According to r2SCAN, an O vacancy with added H near the interface of amorphous Al2O3 on amorphous In3GaZn2O8 (0.4 Å into the amorphous In3GaZn2O8 from interface 1) (remark: one site in one model; a lower structure may be missing; the passivant doesn't stay bonded at the defect; its depth differs with its charge; not checked against measurements) has a binding energy (positive if bound) relative to interstitial H 5.3 Å into the amorphous In3GaZn2O8 (Fermi level at the VBM of amorphous In3GaZn2O8) of -0.90 eV, a binding energy (positive if bound) relative to interstitial H 5.3 Å into the amorphous In3GaZn2O8 (Fermi level at mid-gap of amorphous In3GaZn2O8) of -0.90 eV and a binding energy (positive if bound) relative to interstitial H 5.3 Å into the amorphous In3GaZn2O8 (Fermi level at the CBM of amorphous In3GaZn2O8) of -0.90 eV.